| Formula | Method | Remark | log10 of the forward rate constant in site⁻¹ s⁻¹ at 200 °C and unit coverages | log10 of the forward rate constant in site⁻¹ s⁻¹ at 300 °C and unit coverages | log10 of the forward rate constant in site⁻¹ s⁻¹ at 400 °C and unit coverages | log10 kb (s⁻¹ per site, unit coverages) at 300 °C |
|---|---|---|---|---|---|---|
| NH3* + Br* → NH2* + HBr* step on the (110) facet of tetragonal-phase MoSi2 with Mo/Si termination | harmonic transition-state theory on optB88-vdW//rev-vdW-DF2 | the same calculation in rev-vdW-DF2 missed its lab check on barriers | -4.4 | -1.6 | 0.4 | 9.9 |